- Co₃Ni₂Si₁₀ in Immm, orthorhombic, uniaxial strain ∥ [100]: +2.4%: DFT-PBE volume 13.1 Å³ per atom
- Zr₈C₃N₅ in Cm, monoclinic: r²SCAN+rVV10 volume 12.4 Å³ per atom